- MnFe2O4 (space group F-43m): DFT-PBEsol density of states within about 0.4 eV of the Fermi energy 0.815 states/eV per atom, near-EF spin polarization -14.01 %